Computed values

MgTl (#166)
functional: PBEsol, fully quasi-harmonic
PBEsol orientation-averaged coefficient of linear thermal expansion α at room temperature in the full quasiharmonic approximation: 36.3 ×10⁻⁶ K⁻¹

Zr5HgBi3 (#193)
functional: PBEsol
PBEsol orientation-averaged coefficient of linear thermal expansion α at room temperature in the full quasiharmonic approximation: 10.9 ×10⁻⁶ K⁻¹
PBEsol thermal expansion mode cancellation ratio −α_neg/α_pos at room temperature: 0.0 %

LiMgGa4 (P-6m2)
functional: PBEsol, fully quasi-harmonic
PBEsol orientation-averaged coefficient of linear thermal expansion α at room temperature in the full quasiharmonic approximation: 24.0 ×10⁻⁶ K⁻¹

Zr5Ir3N (#193)
functional: PBEsol
PBEsol orientation-averaged coefficient of linear thermal expansion α at room temperature in the full quasiharmonic approximation: 9.3 ×10⁻⁶ K⁻¹
PBEsol thermal expansion mode cancellation ratio −α_neg/α_pos at room temperature: 0.0 %

NaTmTl2 (#225)
functional: PBEsol, fully quasi-harmonic
PBEsol orientation-averaged coefficient of linear thermal expansion α at room temperature in the full quasiharmonic approximation: 21.8 ×10⁻⁶ K⁻¹

PrRuC2 (#38)
functional: PBEsol
PBEsol orientation-averaged coefficient of linear thermal expansion α at room temperature in the full quasiharmonic approximation: 6.6 ×10⁻⁶ K⁻¹
magnitude of the average linear CTE at room temperature from PBEsol: 6.4 ×10⁻⁶ K⁻¹

Li2CaIn (#225)
functional: PBEsol
PBEsol orientation-averaged coefficient of linear thermal expansion α at room temperature in the full quasiharmonic approximation: 35.1 ×10⁻⁶ K⁻¹
PBEsol thermal expansion mode cancellation ratio −α_neg/α_pos at room temperature: 0.0 %

Y2PSe (#141)
functional: PBEsol, fully quasi-harmonic
PBEsol orientation-averaged coefficient of linear thermal expansion α at room temperature in the full quasiharmonic approximation: 10.1 ×10⁻⁶ K⁻¹

ErInTe2 (#166)
functional: PBEsol, fully quasi-harmonic
PBEsol orientation-averaged coefficient of linear thermal expansion α at room temperature in the full quasiharmonic approximation: 22.0 ×10⁻⁶ K⁻¹

NaHgBi (F-43m)
functional: PBEsol, fully quasi-harmonic
PBEsol orientation-averaged coefficient of linear thermal expansion α at room temperature in the full quasiharmonic approximation: 26.5 ×10⁻⁶ K⁻¹

thiospinel CuTi2S4
functional: PBEsol
PBEsol orientation-averaged coefficient of linear thermal expansion α at room temperature in the full quasiharmonic approximation: 9.5 ×10⁻⁶ K⁻¹
PBEsol thermal expansion mode cancellation ratio −α_neg/α_pos at room temperature: 2 %

Y3ZrC2H4 (#164)
functional: PBEsol, fully quasi-harmonic
PBEsol orientation-averaged coefficient of linear thermal expansion α at room temperature in the full quasiharmonic approximation: 11.4 ×10⁻⁶ K⁻¹